PBEsol run on AlCoAg [I4mm, No. 107], (110)-oriented surface, 6.1 Å slab finished: calculated band gap = 0.0 eV
PET-OMat-S+D3(BJ) (machine-learned potential) run on GaSr₃P₃ [Cmce, No. 64], neutral V_Sr (7-fold site), 28-site supercell, all Δμ = 0 relative to the elemental phases finished: formation energy E_f = 4.4 eV
SCAN run on SnHfO₄ [Cmmm, No. 65], neutral V_O (next to 1 Hf and 2 Sn), biaxial ε_∥ = +1.6% on (100) ≡ {110}_tet, 24 atoms/cell, μ_i from the pure elements (remark: doubtful: it includes the strain energy of another functional's geometry) finished: formation energy E_f = 4.9 eV
SCAN run on Ge7Si5 [Cm] finished: calculated largest energy gap near the Fermi level = 0.365 eV, calculated HOMO-LUMO gap = 0.365 eV
PBE run on Ga3Al3N5P [P3m1], Si substituting for Ga (site 2 of 3), 1 in 9 finished: electronic density of states near the Fermi level (within about 0.4 eV) = 0.124 states/eV per atom
r2SCAN run on KO₃Br [R3m, No. 160], (11-20)-oriented surface, 15.1 Å slab (remark: doubtful: it includes the strain energy of another functional's geometry) finished: surface formation energy = 0.2 J/m^2
r2SCAN run on VTa₂B₆ [R-3m, No. 166] finished: isotropic shear modulus μ (Hill approximation) = 224.1 GPa, VRH Young's modulus = 540.2 GPa, highest Gamma-point phonon wavenumber of the calculated cell = 875.3 1/cm, ΔH_mix relative to VB₂ (P6/mmm) and TaB₂ (P6/mmm) = 11.31 meV atom⁻¹, VRH Poisson's ratio = 0.205, isotropic aggregate V_P = 7.742 km/s
revPBE run on AlN (aluminium nitride) [Fm-3m, No. 225], (001)-oriented surface, 6.1 Å slab finished: calculated band gap = 3.3 eV [experimental value: bulk AlN (phase not stated): band gap = 6.2 eV (298 K, second group's measurement, ±0.1 eV, optical absorption)]
r²SCAN+rVV10 run on SnGe₂Si₃N₈ [Pm, No. 6], Hf_Si (site 1 of 3), sublattice concentration 1/6 finished: calculated largest energy gap near the Fermi level = 2.760 eV, calculated HOMO-LUMO gap = 2.760 eV
PBE run on NbTiSi₂ [Immm, No. 71], (100)-oriented surface, 3.6 Å slab finished: mean NN distance = 2.545 Å, slab thickness d between the centres of the outermost atoms = 1.927 Å, shortest interatomic distance d_min = 2.536 Å
SevenNet-l3i5 (machine-learned potential) run on Nb₂CrCN₂ [Immm, No. 71] (remark: without LO-TO splitting) finished: maximum zone-center phonon frequency (no LO-TO splitting) = 606 1/cm
r2SCAN run on Ni₂PtMnMo₄ [P4/mmm, No. 123] finished: electronic density of states near the Fermi level (within about 0.4 eV) = 0.639 states/eV per atom
PBE+D3(BJ) run on ordered Cd₀.₅Mg₀.₅Cl₂ [C2/m, No. 12], atomically thin sheet, layer number N = 1 finished: calculated lowest direct bandgap = 4.252 eV
r2SCAN run on ZrSiN₂F₂, (010) surface slab, slab thickness of about 7 Å, indexed in the ordered cell, F atoms nearest the surface replaced with Br finished: E_vac − E_VBM = 6.0 eV
PBEsol run on InBi (indium monobismuthide) [P4/nmm, No. 129], (100)-oriented surface, 7.3 Å slab finished: mean NN distance = 3.239 Å, slab thickness d between the centres of the outermost atoms = 4.878 Å, shortest interatomic distance d_min = 3.170 Å
PBE run on fcc indium metal, (110)-oriented surface, 10.1 Å slab finished: electron work function = 3.8 eV [experimental value: In (tetragonal, I4/mmm): work function = 4.12 eV]
PBE run on VMnO₄ [P2₁/c, No. 14] finished: cell volume per atom = 10 Å³ per atom
LDA run on MoTaN₂ [P-3m1, No. 164] finished: cell volume per atom = 10 Å³ per atom
PET-MAD-S 1.6 (machine-learned potential) run on Ca2MgPdZn [Imm2] finished: bulk modulus = 42 GPa
vdW-DF-cx run on ordered Ge₁.₅Si₁.₅N₄ [R3, No. 146], neutral V_N (next to 2 Ge and 1 Si), periodic cell with 28 atoms finished: calculated largest energy gap near the Fermi level = 0.949 eV, calculated HOMO-LUMO gap = 0.000 eV
PBE+D3 run on Zn₃CdMg₂O₆ [Cm, No. 8] finished: ΔH_mix relative to MgZnO₂ (R3m) and CdZnO₂ (R3m) = -10.25 meV atom⁻¹
PBE run on TiHf₂CN₂ [P3m1, No. 156] finished: formation energy per atom = -1.5 eV per atom
LDA run on ZnWO₄ (zinc tungsten oxide) [P2/c, No. 13], N_O (2-fold site), sublattice concentration 1/16 (remark: doubtful: it includes the strain energy of another functional's geometry) finished: substitutional energy = 4.7 eV
r2SCAN run on HfTiCN [I-4m2, No. 119], vanadium atom occupying a titanium lattice site, sublattice concentration 1/8 finished: a-axis lattice constant = 4.439 Å, length of lattice vector c = 8.910 Å, mean distance between the dopant and its 6 nearest neighbours = 2.227 Å, ΔV_atom/V_atom = -0.475 %
LDA run on Cd3Zn5S8 [Pm] finished: electron effective mass = 0.15 m_0
LAK run on RbCl (rubidium chloride) [Pm-3m, No. 221], (110)-oriented surface, 16.5 Å slab (remark: doubtful: it includes the strain energy of another functional's geometry) finished: surface formation energy = 0.3 J/m^2
r²SCAN+rVV10 run on antifluorite dirubidium selenide finished: calculated band gap = 2.1 eV
SevenNet-l3i5 (machine-learned potential) run on MoTi₃N₂ [Imm2, No. 44] finished: formation energy per atom = -1.1 eV per atom
PBE run on Ge₅Si [R3, No. 146], In_Si (site 2 of 2), sublattice concentration 1/4 finished: a-axis lattice constant = 7.005 Å, length of lattice vector c = 20.16 Å, mean distance between the dopant and its 4 nearest neighbours = 2.611 Å, ΔV_atom/V_atom = 2.285 %
r2SCAN run on Ti₂CN [Cmmm, No. 65], (010)-oriented surface, 4.2 Å slab finished: electronic density of states near the Fermi level (within about 0.2 eV) = 0.382 states/eV per atom
PBEsol run on PtSrSb [P-6m2, No. 187], neutral Sb_Pt, biaxially strained by +0.75% in the (0001) plane (ordered-cell indices), supercell of 24 atoms finished: mean outward displacement of first-shell atoms from the defect site = 0.103 Å, largest host-atom relaxation distance = 0.646 Å
MACE-MPA-0 (machine-learned potential) run on ordered PbS₀.₅Te₀.₅ [P3m1, No. 156] finished: formation energy per atom = -0.4 eV per atom